With PBEsol, we obtain for the neutral fluorine interstitial (Fᵢ) in rhombohedral Cd₄SSe₂Te (#160) (48-atom cell, from the pure elements) a defect formation energy of -1.9 eV.
With PBEsol, we obtain for a (100) surface slab of Al₃Ti₂Zn (about 8 Å thick (on the ordered crystal's own axes), with In for the outermost Al) a ⟨d_NN⟩ of 2.734 Å, a thickness between the outermost atoms of 6.671 Å and a distance from a substituted site to the nearest host atom in the film of 2.829 Å.